Computed values

monoclinic Ca3 Mn1 O4 in C2/m
functional: PBEsol
minimum first-shell distance around O: 2.282 Å
maximum first-shell bond length around oxygen: 2.400 Å

monoclinic O6 Sr2 W1 Zn1 in P2₁/c
functional: LDA
minimum first-shell distance around O: 1.915 Å
maximum first-shell bond length around oxygen: 2.066 Å